r2SCAN+rVV10//rev-vdW-DF2 gives the reaction of adsorbed HBr with adsorbed O to give adsorbed OH and adsorbed Br on the Si-terminated (112) surface of tetragonal MoSi<sub>2</sub> (remark: the same calculation in rev-vdW-DF2 missed its lab check; the surface itself rearranges; the top lies below the separated reactants or products) a transition-state energy relative to the separately adsorbed reactants of -0.11 eV.

r2SCAN+rVV10//rev-vdW-DF2 predicts that the CHCHCCCH<sub>2</sub>CHC + O → CCHCH<sub>2</sub>CCCHC + OH reaction with all species adsorbed on Ir(111) (remark: the same calculation in rev-vdW-DF2 missed its lab check; a much lower path may exist) has a transition-state energy relative to the separately adsorbed reactants of 1.89 eV.

RPBE//rev-vdW-DF2 gives the conversion of surface-bound N(CH<sub>3</sub>)<sub>2</sub> and CH<sub>3</sub>OH into surface-bound HN(CH<sub>3</sub>)<sub>2</sub> and CH<sub>3</sub>O on Mo(110) a transition-state energy relative to the separately adsorbed reactants of 0.40 eV.

r2SCAN+rVV10//rev-vdW-DF2 gives c-[C(C(C)(CH))CHCHC(CH<sub>2</sub>)CHCH]* + O* → c-[C(C(C)<sub>2</sub>)CHCHC(CH<sub>2</sub>)CHCH]* + OH* on Ru(0001) (remark: the same calculation in rev-vdW-DF2 missed its lab check) a transition-state energy relative to the separately adsorbed reactants of 1.70 eV.

rev-vdW-DF2 gives the CH<sub>3</sub>N(C)CH<sub>2</sub>CHCH<sub>2</sub> + O → CH<sub>3</sub>N(C)CH<sub>2</sub>CCH<sub>2</sub> + OH reaction with all species adsorbed on Ni(111) (remark: this method missed its lab check) a transition-state energy relative to the separately adsorbed reactants of 1.36 eV.

r2SCAN+rVV10//rev-vdW-DF2 gives the N<sub>2</sub>H<sub>4</sub> + F → NH<sub>2</sub>NH + HF reaction with all species adsorbed on Rh(111) (remark: the same calculation in rev-vdW-DF2 missed its lab check; a lower minimum lies just before the saddle; the slab's lower magnetic state isn't used) a transition-state energy relative to the separately adsorbed reactants of 0.19 eV.

optB88-vdW//rev-vdW-DF2 predicts that the reaction W(N(CH3)2)* + O* → W(CH3NCH2)* + OH* on W(110) (remark: the same calculation in rev-vdW-DF2 missed its lab check) has a transition-state energy relative to the separately adsorbed reactants of 1.81 eV.

r2SCAN+rVV10//rev-vdW-DF2 predicts that the reaction Al(C2H5)3I* + TaI4* → Al(C2H5)2I* + Ta(C2H5)I4* on Al-terminated Al3Ta(110) (remark: the same calculation in rev-vdW-DF2 missed its lab check) has a transition-state energy relative to the separately adsorbed reactants of 1.50 eV.

optB88-vdW//rev-vdW-DF2 predicts that the reaction Mo((CH3)3CN)2(N(CH3)2)2(NH2)* + H* → Mo((CH3)3CN)2(N(CH3)2)(NH2)* + HN(CH3)2* on Mo/N-terminated β-Mo2N(001) (remark: the same calculation in rev-vdW-DF2 missed its lab check) has a transition-state energy relative to the separately adsorbed reactants of 1.23 eV.

rev-vdW-DF2 gives the reaction ScCl<sub>3</sub>* + AlH<sub>2</sub>* → AlH<sub>2</sub>Cl* + ScCl<sub>2</sub>* on the Al/Sc-terminated Al<sub>3</sub>Sc(111) surface (remark: this method missed its lab check; the saddle is only one stage's, and another may be higher; DFT didn't follow the whole path; the top lies below the separated reactants or products) a transition-state energy relative to the separately adsorbed reactants of 0.68 eV.

optB88-vdW//rev-vdW-DF2 predicts that the reaction Al(CH3)2* + TiCl4* → Al(CH3)2Cl* + TiCl3* on Al-terminated γ-TiAl(110) (remark: the same calculation in rev-vdW-DF2 missed its lab check; only an estimate, as no saddle converged) has a transition-state energy relative to the separately adsorbed reactants of 0.40 eV.

rev-vdW-DF2 predicts that the CH<sub>3</sub>CH(CH<sub>2</sub>)NC(CH<sub>3</sub>)O + O → CH<sub>3</sub>CH(CH)NC(CH<sub>3</sub>)O + OH reaction with all species adsorbed on Co(0001) (remark: this method missed its lab check) has a transition-state energy relative to the separately adsorbed reactants of 1.10 eV.